Simulation summary

monoclinic ZnMnO2 in Cm, monoclinic by r²SCAN+U → spin-spiral stabilization energy relative to the most stable collinear configuration 1.7 meV per magnetic atom, spin-spiral rotation angle per unit length 474 ° per nm, pitch length of the magnetic spiral 8 Å, angle away from parallel or antiparallel alignment for the spiral's nearest rotating spins 26 °
monoclinic PtSi2As2 in C2, monoclinic by r²SCAN+rVV10 → shear modulus 82 GPa, modulus of elasticity 202 GPa
PbFCl-type strontium fluoroiodide by r²SCAN+rVV10 → volume per atom 26.4 Å³ per atom
cubic Ti6PdSb in Pm-3, cubic by r²SCAN → ΔH_f -0.39 eV atom⁻¹
rhombohedral LaMoN3 in R3c, rhombohedral by r²SCAN+rVV10 → volume per atom 13.0 Å³ per atom
hexagonal AuCrSe2 in P6_3/mmc, hexagonal, transition: Néel by r²SCAN fit to orders → mean-field Néel temperature T_N from energy mapping 224 K, Weiss constant from a fit to ordered spin states 157 K, spin-wave bandwidth (total-energy mapping method) 57 meV, magnon velocity from energy mapping 6.5 km s⁻¹
monoclinic Ca4VO5 in C2/m, monoclinic by r²SCAN+U → net magnetization 0.00 μB per atom
orthorhombic V4O9(OH) in Aem2, orthorhombic by r²SCAN+U → net magnetization 0.00 μB per atom